First-principles data

DFT (LDA) gives Hf2TaNbTe8 [C2/m] (remark: doubtful: it includes the strain energy of another functional's geometry) a formation energy referenced to the P2/m phases of HfTaTe₄ and HfNbTe₄ of -0.118 meV/atom.